Calculated properties

amorphous Si3N4 with 4.3 NH2 and 4.3 NH per nm², inhibitor layer of ethanethiol (bound by EtSH + NH2* → C2H5S* + NH3), 1.16 nm² cell, 0.9 molecules per nm² | r2SCAN+rVV10 (remark: one patch of a glass that a learned potential made; the slab has a lower form; this layer may not form) | mean d(S-Si) of the bonds to the surface 2.19 angstrom | Bader charge of the largest adsorbed moiety of a molecule, averaged over the molecules -0.73 e | Δμ per cell vs. the uninhibited surface (positive for positive end outward) -0.13 e Å
non-crystalline SiO2 with 4.1 surface OH groups per square nanometer, inhibitor layer of hexanethiol (bound by HexSH + OH* → C6H13S* + H2O), 1.45 nm² supercell, coverage of 0.7 molecules/nm² | r2SCAN+rVV10 (remark: one patch of a glass that a learned potential made; the slab has a lower form; this layer may not form) | mean d(S-Si) of the bonds to the surface 2.09 angstrom | Bader charge of the largest adsorbed moiety of a molecule, averaged over the molecules -0.68 e | Δμ per cell vs. the uninhibited surface (positive for positive end outward) -0.14 e Å